Ir growth on Ir(111) by thermal ALD, half-cycle A: IrH(CO)4, half-cycle B: (CH3)2NNH2, doses: 10 Pa for 2 s then 100 Pa for 10 s, with 5 s purges
functional: a mean-field microkinetic model on r²SCAN+rVV10//rev-vdW-DF2 (worse than guessing on published processes)
remark: this model missed its lab check; the model has no sink for the precursor's carbon, so any that stays limits growth; unlimited, CVD-like growth from an endless supply of gas, with solid C favoured
net Ir loading per cycle at T = 200 °C: 230 atoms/nm²
net Ir loading per cycle at T = 300 °C: 34000 atoms/nm²
net Ir loading per cycle at T = 400 °C: 120000 atoms/nm²